Computed values

formula, symmetry, case, functional, remark, result
Sr12CaAu7, R-3, (3-1-21) surface, r2SCAN, -, γ_surf 0.45 J/m^2
TlCuSe2, I-42d, -, r2SCAN+rVV10, -, net magnetic moment μ 0.00 μB/atom
LuYO2(O2), Cm, (11-1) surface, "HSE06, as a correction to r2SCAN+rVV10", -, ionization potential from the HSE06 hybrid functional 6.67 eV; EA (HSE06) 0.82 eV
TmRh3B, Pm-3m, (110) surface, r2SCAN, -, γ_surf 2.29 J/m^2
Yb2InGe2, P4/mbm, -, r2SCAN+rVV10, -, crystal elongation from the Wulff construction 1.16; flatness of the equilibrium crystal shape 1; dominant facet family's share of the equilibrium crystal shape (ECS) area 39 %; average surface energy γ_avg of the Wulff particle 1.112 J/m^2; energy of formation of a 5 nm nanocrystal -0.559 eV atom⁻¹; equilibrium crystal shape (ECS) sphericity Ψ 0.95
K3SbSe3, P2_13, -, HSE06, -, calculated minimum direct energy gap 3.15 eV; bandgap calculated with spin–orbit coupling (SOC) 3.00 eV
NbMo4, C2/m, -, r2SCAN, -, net magnetic moment μ 0.00 μB/atom
ferrite (Fe), -, (110) surface, r2SCAN, -, energy of oxygen adsorption with the regularized-restored SCAN (r²SCAN) functional -1.172 eV
BaGe7P10, P1, -, r2SCAN, -, ionisation energy of a hydrogen-like donor 28.2 meV; effective donor Bohr radius aD 15.8 Å; ε_static (point-charge screening) 15.7
CoTcAs2O6, C2/c, -, r2SCAN+U, -, calculated minimum direct energy gap 2.19 eV
K3Al2As3, P21/m, -, r2SCAN+rVV10, -, D_calc 3.02 g/cm^3; ΔE vs. competing phases -69 meV atom⁻¹; cohesive energy 3.15 eV atom⁻¹
In2GeTe, I-42d, -, evGW0 from r2SCAN, -, minimum direct band gap (evGW0) 0.48 eV
LuAP (LuAlO3), -, -, PBE0, -, net magnetic moment μ 0.00 μB/atom
Gd3Pd2In3, P-62m, neutral In vacancy, r2SCAN, -, total magnetic moment difference (cell with one vacancy minus perfect cell) 0.34 μ_B
chalcopyrite LiInSe2, I-42d, "neutral In vacancy, at the In-rich extreme", r2SCAN+rVV10, -, energy of formation 4.63 eV
double perovskite Ca2FeMoO6, -, -, HSE06, -, calculated minimum direct energy gap 0.86 eV; D_calc 4.76 g/cm^3; ΔE vs. competing phases 21 meV atom⁻¹
TaW (010) surface, Cmmm, -, the study of adsorption in HSE06+D4 (starting from r2SCAN's structures), -, CO adsorption energy (HSE06+D4) -2.83 eV
Ca4Nb2O9, P21/c, "neutral O vacancy, O-rich", HSE06, -, energy of formation 6.22 eV
wurtzite AlAs, P63mc, -, r2SCAN+rVV10, -, net magnetic moment μ 0.00 μB/atom
MgGaF5, P-1, -, HSE06, -, calculated minimum direct energy gap 7.98 eV
ZnCr2O4 (111) surface, Fd-3m, -, r2SCAN, "on (111), with the saddle 1.69 eV below the gas", r²SCAN barrier height Eb for dissociative chemisorption of gaseous NH3 0.00 eV
Li5Sn2Bi, I4/mmm, -, r2SCAN+rVV10, -, net magnetic moment μ 0.00 μB/atom
Mg2Si, Fm-3m, -, G0W0 with the Wannier-Mott model (from r2SCAN), with the binding by the Wannier-Mott model, energy of the lowest-lying direct excitonic state at the G₀W₀+BSE level 2.66 eV
K3VO4 (100) surface, I-42m, -, "HSE06, as a correction to r2SCAN+rVV10", a learned potential puts a cut that couldn't be used 0.11 J/m² lower; the crystal distorts in a learned potential, ionization potential from the HSE06 hybrid functional 6.97 eV; hybrid-functional (HSE06) electron affinity at the most stable facet 1.51 eV
Zr5NiGe3 (11-22) surface, P6_3/mcm, spin-unpolarized, r2SCAN, -, E_vac − EF 3.81 eV
MnFeCo2, P4/mmm, -, r2SCAN, -, average volume per atom 11.5 Å³ per atom
GdCoAl5, P4/mmm, -, r2SCAN, -, largest atomic magnetic moment 7.13 μ_B; net magnetization 0.00 T; modulus of the electron spin polarization P(EF) 0.00 %; energy of the lowest non-ferromagnetic order relative to the ferromagnetic state -31 meV per magnetic atom
Pd4Au, Immm, -, r2SCAN, the magnetic order is undecided, largest atomic magnetic moment 0.38 μ_B; net magnetization 0.19 T; modulus of the electron spin polarization P(EF) 70 %; energy of the lowest non-ferromagnetic order relative to the ferromagnetic state 3 meV per magnetic atom
PtSnS, P2_13, -, HSE06, -, calculated E_gap 1.13 eV
ScB4, P4/mbm, (111) surface, LDA, -, γ_surf 2.03 J/m^2
Y4TeSe3, P6_3/mmc, "neutral Te vacancy, at the Te-rich extreme", r2SCAN+rVV10, -, energy of formation 4.35 eV
MnPdTe4, C2/m, -, r2SCAN, -, bulk modulus 37 GPa